Computed values

With r2SCAN, we obtain for HfFePdSi2 (I-4m2) (remark: doubtful: it includes the strain energy of another functional's geometry) a formation enthalpy of -0.52 eV per atom.
Calculations on Co4MgGe (#187) with PW91 yield a formation enthalpy of 0.10 eV per atom.
Calculations on In3ScO6 (R3) with PBEsol yield a formation enthalpy of -2.14 eV per atom.
Calculations on Gd3RhGeSi (#62) with PBE+U yield a formation enthalpy of -0.82 eV per atom.
With MACE-MPA-0 (machine-learned potential), we obtain for Ba2HfTiO6 (#225) a formation enthalpy of -3.37 eV per atom.
With MACE-MPA-0 (machine-learned potential), we obtain for HfZrCN (#1) a formation enthalpy of -1.32 eV per atom.
With MACE-MPA-0 (machine-learned potential), we obtain for carbon dioxide (#180) a formation enthalpy of -0.72 eV per atom.
Calculations on SnGeTe2 (#6) with SevenNet-l3i5 (machine-learned potential) yield a formation enthalpy of -0.19 eV per atom.